Q: What does PET-OMat-S+D3(BJ) (machine-learned potential) give for C$_{16}$H$_8$N$_2$ in P$\bar{1}$, triclinic (remark: without LO-TO splitting)?
A: The highest Γ-point phonon frequency is 3152 cm-1.

Q: What does PET-MAD-S 1.6 (machine-learned potential) give for MgAu2GeSe4 in I-42m (remark: without LO-TO splitting)?
A: The highest Γ-point phonon frequency is 276 cm-1.

Q: What does PET-OMat-S (machine-learned potential) give for Hf$_2$FeCo$_6$ in C2/m, monoclinic (remark: without LO-TO splitting)?
A: The highest Γ-point phonon frequency is 351 cm-1.

Q: What does PBEsol give for AuGa$_2$PSe$_2$ in I$\bar{4}$m2, tetragonal (remark: without LO-TO splitting)?
A: The highest Γ-point phonon frequency is 344 cm-1.

Q: What does PET-OMat-S (machine-learned potential) give for Co$_3$AgAu$_3$ in I4mm, tetragonal (remark: without LO-TO splitting)?
A: The highest Γ-point phonon frequency is 221 cm-1.

Task: estimate the PET-OMat-S (machine-learned potential) result for Co$_7$Pt in Fmm2, orthorhombic (remark: without LO-TO splitting).
Answer: highest Γ-point phonon frequency 288 cm-1

Q: What does PET-MAD-S 1.6 (machine-learned potential) give for BeHgSn2As4 in I-4 (remark: without LO-TO splitting)?
A: The highest Γ-point phonon frequency is 483 cm-1.

Q: What does BEEF-vdW give for Rb$_2$CdPbTe$_4$ in I$\bar{4}$2m, tetragonal (remark: without LO-TO splitting)?
A: The highest Γ-point phonon frequency is 144 cm-1.

Q: What does MACE-MPA-0 (machine-learned potential) give for MnFeAu$_4$Ga$_2$ in P4/mmm, tetragonal (remark: doubtful: it relaxed to a cell whose proportions differ from the given one's by over 8%; without LO-TO splitting)?
A: The highest Γ-point phonon frequency is 174 cm-1.

Task: estimate the PBEsol result for ScGaB$_2$O$_6$ in R$\bar{3}$, rhombohedral (remark: without LO-TO splitting).
Answer: highest Γ-point phonon frequency 1220 cm-1

Q: What does rigid-ion Morse (force field) give for Mg6TiO8 in Fm-3m (remark: without LO-TO splitting)?
A: The highest Γ-point phonon frequency is 781 cm-1.

Q: What does SevenNet-l3i5 (machine-learned potential) give for Ta$_6$InSn in Pm$\bar{3}$, cubic (remark: without LO-TO splitting)?
A: The highest Γ-point phonon frequency is 174 cm-1.

Q: What does CHGNet 0.3.0 (machine-learned potential) give for BaSnV2O8 in P-3m1 (remark: without LO-TO splitting)?
A: The highest Γ-point phonon frequency is 894 cm-1.

Task: estimate the PBEsol result for FePdCu$_2$ in I$\bar{4}$m2, tetragonal (remark: without LO-TO splitting).
Answer: highest Γ-point phonon frequency 254 cm-1

Task: estimate the MACE-MPA-0 (machine-learned potential) result for Cr$_3$Se$_4$ in R$\bar{3}$, rhombohedral (remark: without LO-TO splitting).
Answer: highest Γ-point phonon frequency 263 cm-1

Task: estimate the PET-OMat-S (machine-learned potential) result for RbTaBr$_3$ in P6$_3$/mmc, hexagonal (remark: without LO-TO splitting).
Answer: highest Γ-point phonon frequency 189 cm-1